Formula & Space group & System & Theory & Remark & Result \\
\hline
tetragonal Mo$_2$O$_{10}$TaV & P4mm & Nb$_{Mo}$ center, 1 out of 4 & HSE12 & - & total spin moment m$_s$ of the cell 2.998 Bohr magnetons; largest single-site spin moment (m$_{max}$) 0.836 Bohr magnetons \\
Cs3H2F & I4/mmm & - & SCAN0 & - & calculated largest gap near E$_F$ 4.466 eV; calculated E$_{gap}$ (HOMO-LUMO) 4.466 eV \\
orthorhombic Al$_4$TaTi & Cmcm & (010) face, film 18.2 angstroms in thickness & SCAN+rVV10 & doubtful: it includes the strain energy of another functional's geometry & surface formation energy 2.07 J/m² \\
Hf2ZrNbN4 & I-4m2 & (100) surface, 6.7 Å film & r2SCAN & - & surface formation energy 1.60 J/m² \\
chalcopyrite-type AgFeS$_2$ & - & Pb$_{Ag}$ center, 1 out of 16 & r2SCAN+rVV10 & doubtful & total spin moment m$_s$ of the cell 0.499 Bohr magnetons; largest single-site spin moment (m$_{max}$) 3.456 Bohr magnetons \\
tetragonal CuHfZr$_2$ & P4/mmm & (110) face, film 4.4 angstroms in thickness & HSE06 & - & work function Φ 3.99 eV \\
tetragonal N$_3$Y$_2$Zr & I4/mmm & La$_{Y}$ center, 1 out of 10 & r2SCAN+SOC & - & density of states N(E) averaged over approximately E$_F$ ± 0.4 eV 0.191 states/eV per atom \\
trigonal GeNi$_2$Zn$_2$ & P$\bar{3}$m1 & (10$\bar{1}$0) face, film 6.8 angstroms in thickness & HSE06 & - & density of states N(E) averaged over approximately E$_F$ ± 0.2 eV 0.371 states/eV per atom \\